DFT results

## silicon in Fd3̄m, No. 227, lattice Si atom given an initial recoil energy, E_PKA = 14.3 eV, one run, T = 0 K, 144 atoms, CN = 4 (Si), initial velocity along [0.77 -1 0.16], 43° off the PKA→bonded neighbor vector, impact parameter b = 0.7 Å to Si 3.8 Å ahead
r2SCAN meta-GGA results
remark: not checked against measurements
max. PE over trajectory frames (perfect lattice taken as zero): 12.21 eV

## a free-standing (001) film of 6 cation layers cut from monoclinic (P21/c) HfO2, 1×2 cell, bare
LDA on r2SCAN+rVV10 geometries results
remark: not checked against measurements
γ_surf (mean of both faces): 1.9 J/m2
ΔE vs. bulk monoclinic (P21/c): 512.7 meV per cation
absolute vacuum-level difference between the two surfaces: 0.00 eV

## reduced-density amorphous InGaZnO₄ (ρ = 5.53 g cm⁻³), In atom (neighbours O at 2.04, 2.05, 2.17, 2.35 and 2.52 Å; nearest metal Zn at 3.05 Å; 2.82 Å from the defect) at an O vacancy (charge +1; the missing O was bonded to 3 In and 1 Ga; nearest metals Ga at 2.2 Å, In at 2.3 Å, In at 2.4 Å, In at 2.8 Å and In at 3.0 Å)
LAK on r2SCAN geometries results
remark: not checked against measurements; a learned potential made the glass; the isotropic part lacks core polarization; this form is never the stable one in HSE06
isotropic hyperfine parameter a for In-115: -39.0 MHz
¹¹⁵In A-tensor principal value (smallest by absolute value): -7.0 MHz
principal hyperfine parameter Aii of ¹¹⁵In (second largest in magnitude): -53.0 MHz
largest-magnitude principal value of the ¹¹⁵In hyperfine tensor: -57.0 MHz

## reaction CN* → C* + N* on Rh(111) precovered with 5.0 CH3C per nm², supercell area of 1.01 nm²
harmonic transition-state theory on r2SCAN+rVV10//rev-vdW-DF2 results
remark: the same calculation in rev-vdW-DF2 missed its lab check on clean surfaces' barriers; the barrier may be too low, as DFT didn't follow the whole path; the slab's lower magnetic state isn't used
log10(k1/s⁻¹), forward step, T = 200 °C: -8.0
log10(k1/s⁻¹), forward step, T = 300 °C: -4.6
log10(k1/s⁻¹), forward step, T = 400 °C: -2.2
log10 of the reverse rate constant in s⁻¹ at 300 °C, per site at unit coverages: -4.5